At the r2SCAN on r2SCAN+rVV10 geometries level, a surface Si atom (bonded to H and 2 Si, and to C of the adsorbate; 0.1 Å above the adsorbate-free surface's top heavy atom) beside reacted CF3COOH (inserted into a surface Si-Si bond) on hydrogen-passivated Si(100)-2×1 surface with a single H on every dimer atom (adsorbate coverage of 0.85 per nm²) (remark: other products may be lower) shows a Bader atomic charge q(Si) in the electronic ground state of 1.13 e and a Bader charge on Si in the core-hole state, including the charge of the hole of -0.03 e. According to r2SCAN on r2SCAN+rVV10 geometries, a Si atom (in a molecule with no bond to the surface; bonded to 2 H and 2 N) of intact adsorbed SiH2(NHtBu)2 on silanol-terminated SiO2 (α-cristobalite, (101) face) with 4.9 single ≡Si–OH sites per nm² (adsorbate coverage of 0.61 per nm²) has a Bader atomic charge q(Si) in the electronic ground state of 2.85 e, a Bader charge on Si in the core-hole state, including the charge of the hole of 2.38 e and an adsorbate's uptake of Bader electrons in response to core ionisation (overstates the charge transfer) of 0.09.